| Formula | Space group | Theory | Atomic volume [A^3/atom] |
|---|---|---|---|
| AcZrNbO$_6$ | Pna2$_1$, #33 | PBE0 | 13.9 |
| Zr$_4$N$_3$ | I4/mmm, #139 | DFT-r2SCAN | 13.8 |
| Zn$_5$Ga$_9$Ge$_5$BN$_{20}$ | I$\bar{4}$, #82 | DFT-r2SCAN | 11.0 |
| WSiO4 | Cc | r2SCAN+U | 10.6 |